First-principles data

| formula | symmetry | case | theory | remark | result |
|---|---|---|---|---|---|
| WPdNi₂Ge₂ | #99 | sheared by +2.25% between the [110] and [001] axes | r2SCAN meta-GGA | - | average nearest-neighbor distance ⟨d_NN⟩ 2.417 Å; shortest bond length from Ni to its first coordination sphere 2.365 Å; longest Ni–neighbour distance in the first coordination sphere 2.882 Å |
| strontium stannate | #74 | +3.6% [010] uniaxial strain, lateral dimensions fixed | HSE06 hybrid DFT | - | average nearest-neighbor distance ⟨d_NN⟩ 2.166 Å; shortest bond length from Sn to its first coordination sphere 2.055 Å; longest Sn–neighbour distance in the first coordination sphere 2.122 Å |
| K2TaBr6 | Fm-3m | +1.5% biaxial strain in the (001) plane, other dimensions held | r2SCAN meta-GGA | - | average nearest-neighbor distance ⟨d_NN⟩ 2.824 Å; shortest bond length from Ta to its first coordination sphere 2.560 Å; longest Ta–neighbour distance in the first coordination sphere 2.567 Å |
| SiCl4 | I-43m | on the lattice of SiBr4 | HSE06+D3 | - | average nearest-neighbor distance ⟨d_NN⟩ 2.018 Å; d_avg (Cl site to first-shell neighbours) 2.018 Å |
| zinc-blende beryllium sulfide | #216 | (001) in-plane biaxial strain of +2%, no out-of-plane cell relaxation | HSE06 hybrid DFT | - | average nearest-neighbor distance ⟨d_NN⟩ 2.129 Å; shortest bond length from S to its first coordination sphere 2.129 Å; longest S–neighbour distance in the first coordination sphere 2.129 Å |
| TaNb3Co4P4 | Pm | +4.5% shear strain between [100] and [001] | r2SCAN meta-GGA | - | average nearest-neighbor distance ⟨d_NN⟩ 2.331 Å; shortest bond length from Nb to its first coordination sphere 2.505 Å; longest Nb–neighbour distance in the first coordination sphere 3.015 Å |
| Pb3Zn3SeTe5 | P3m1 | on the lattice of Cd3Zn3SeTe5 | r2SCAN meta-GGA | - | average nearest-neighbor distance ⟨d_NN⟩ 2.696 Å; mean distance d_avg of the 4 nearest atoms from the Pb site 2.951 Å |
| Gd2BiO2 | I4/mmm | +1.5% shear strain between [001] and [100] | GGA-PBEsol | - | average nearest-neighbor distance ⟨d_NN⟩ 2.495 Å; shortest bond length from Gd to its first coordination sphere 2.242 Å; longest Gd–neighbour distance in the first coordination sphere 2.244 Å |
| BeFeSi | #107 | using the BeOsSi cell parameters | r2SCAN meta-GGA | - | average nearest-neighbor distance ⟨d_NN⟩ 2.447 Å; mean distance d_avg of the 10 nearest atoms from the Fe site 2.472 Å |
| davemaoite (calcium metasilicate) | #221 | (001) in-plane biaxial strain of -2.25%, no out-of-plane cell relaxation | HSE06 hybrid DFT | - | average nearest-neighbor distance ⟨d_NN⟩ 1.897 Å; shortest bond length from Ca to its first coordination sphere 2.467 Å; longest Ca–neighbour distance in the first coordination sphere 2.496 Å |
| Ba₂SrFe₃O₉ | #164 | sheared by +0.75% between the [112̄0] and [11̄00] axes | r2SCAN meta-GGA | - | average nearest-neighbor distance ⟨d_NN⟩ 2.107 Å |
| MgTa₂Pt₄Zn | #166 | using the MgHf₂Pt₄Zn cell parameters | r2SCAN meta-GGA | - | average nearest-neighbor distance ⟨d_NN⟩ 2.663 Å; mean distance d_avg of the 8 nearest atoms from the Ta site 2.788 Å |
| molybdenum mononitride | #194 | +2.4% [11̄00] uniaxial strain, lateral dimensions fixed | r2SCAN meta-GGA | - | average nearest-neighbor distance ⟨d_NN⟩ 2.166 Å; shortest bond length from Mo to its first coordination sphere 2.146 Å; longest Mo–neighbour distance in the first coordination sphere 2.232 Å |
| Cu₂MgSiSSe₃ | #8 | using the Cu₂MnSiSSe₃ cell parameters | r2SCAN meta-GGA | - | average nearest-neighbor distance ⟨d_NN⟩ 2.271 Å; mean distance d_avg of the 4 nearest atoms from the Mg site 2.542 Å |
| Na2Sc2As2O | I4/mmm | +3.6% uniaxial strain along [001], other dimensions held | r2SCAN meta-GGA | - | average nearest-neighbor distance ⟨d_NN⟩ 2.538 Å; shortest bond length from Sc to its first coordination sphere 2.148 Å; longest Sc–neighbour distance in the first coordination sphere 2.148 Å |
| indium monoselenide | - | two-dimensional structure, +1.6% uniaxial strain along the shortest lattice vector, other dimensions fixed | r2SCAN meta-GGA | - | average nearest-neighbor distance ⟨d_NN⟩ 2.654 Å; height difference Δz between the highest and lowest atoms 5.294 Å; shortest bond length from In to its first coordination sphere 2.654 Å; longest In–neighbour distance in the first coordination sphere 2.799 Å |
| Zn3Hg3Se5Te | C2/m | on the lattice of Zn3Sn3Se5Te | r2SCAN meta-GGA | - | average nearest-neighbor distance ⟨d_NN⟩ 2.618 Å; mean distance d_avg of the 6 nearest atoms from the Hg site 2.899 Å |
| MgGa2GeO6 | R3 | on the lattice of MgGa2SnO6 | r2SCAN meta-GGA | - | average nearest-neighbor distance ⟨d_NN⟩ 1.959 Å; mean distance d_avg of the 6 nearest atoms from the Ge site 1.946 Å |
| K3Tl3H4F2 | C2 | on the lattice of Cs3K3H4F2 | r2SCAN meta-GGA | - | average nearest-neighbor distance ⟨d_NN⟩ 2.274 Å; mean distance d_avg of the 6 nearest atoms from the Tl site 3.003 Å |
| CrPt4 | P-1 | -3.6% biaxial strain in the (100) plane, other dimensions held | GGA-PBEsol | - | average nearest-neighbor distance ⟨d_NN⟩ 2.616 Å; shortest bond length from Pt to its first coordination sphere 2.612 Å; longest Pt–neighbour distance in the first coordination sphere 2.783 Å |
| Sc₄TiCd₅ | #123 | (110) in-plane biaxial strain of +1%, no out-of-plane cell relaxation | GGA-PBEsol | - | average nearest-neighbor distance ⟨d_NN⟩ 2.985 Å; shortest bond length from Cd to its first coordination sphere 2.903 Å; longest Cd–neighbour distance in the first coordination sphere 3.550 Å |
| La₂Ag₃Pd | #25 | using the La₂Ag₃Ni cell parameters | r2SCAN meta-GGA | - | average nearest-neighbor distance ⟨d_NN⟩ 2.823 Å; mean distance d_avg of the 9 nearest atoms from the Pd site 3.037 Å |
| RbCrSe₂ | #166 | AFM ↑↓↑↓ | GGA-PBEsol | - | average nearest-neighbor distance ⟨d_NN⟩ 2.747 Å |
| RuAl₂ | #139 | +2% [110] uniaxial strain, lateral dimensions fixed | r2SCAN meta-GGA | - | average nearest-neighbor distance ⟨d_NN⟩ 2.585 Å; shortest bond length from Ru to its first coordination sphere 2.585 Å; longest Ru–neighbour distance in the first coordination sphere 3.153 Å |
| Nb₅Se₄ | #87 | +1.5% [100] uniaxial strain, lateral dimensions fixed | r2SCAN meta-GGA | - | average nearest-neighbor distance ⟨d_NN⟩ 2.653 Å; shortest bond length from Nb to its first coordination sphere 2.615 Å; longest Nb–neighbour distance in the first coordination sphere 2.902 Å |
| NaGaBi | #12 | sheared by +1.2% between the [100] and [010] axes | r2SCAN meta-GGA | doubtful: the cell may not be fully relaxed | average nearest-neighbor distance ⟨d_NN⟩ 2.822 Å; shortest bond length from Bi to its first coordination sphere 2.822 Å; longest Bi–neighbour distance in the first coordination sphere 3.282 Å |
| NbSnPtS₆ | #156 | sheared by +1.12% between the [11̄00] and [112̄0] axes | r2SCAN+rVV10 | - | average nearest-neighbor distance ⟨d_NN⟩ 2.473 Å; shortest bond length from Sn to its first coordination sphere 2.531 Å; longest Sn–neighbour distance in the first coordination sphere 2.544 Å |
| B1 zirconium nitride | - | sheared by +1.5% between the [001] and [110] axes | r2SCAN meta-GGA | - | average nearest-neighbor distance ⟨d_NN⟩ 2.294 Å; shortest bond length from Zr to its first coordination sphere 2.294 Å; longest Zr–neighbour distance in the first coordination sphere 2.294 Å |
| layered perovskite Sr₂VO₄ | - | (100) in-plane biaxial strain of -1.5%, no out-of-plane cell relaxation | r2SCAN meta-GGA | - | average nearest-neighbor distance ⟨d_NN⟩ 2.072 Å; shortest bond length from Sr to its first coordination sphere 2.442 Å; longest Sr–neighbour distance in the first coordination sphere 2.670 Å |
| Mg₂Ti₄CN | #164 | using the Mg₂Zr₄CN cell parameters | r2SCAN meta-GGA | - | average nearest-neighbor distance ⟨d_NN⟩ 2.468 Å; mean distance d_avg of the 3 nearest atoms from the Ti site 2.185 Å |
| TiBi₂ | #62 | using the HfBi₂ cell parameters | r2SCAN meta-GGA | - | average nearest-neighbor distance ⟨d_NN⟩ 3.043 Å; mean distance d_avg of the 9 nearest atoms from the Ti site 3.152 Å |
| WNi₄Al₃ | #139 | using the WRu₄Al₃ cell parameters | r2SCAN meta-GGA | - | average nearest-neighbor distance ⟨d_NN⟩ 2.574 Å; mean distance d_avg of the 8 nearest atoms from the Ni site 2.610 Å |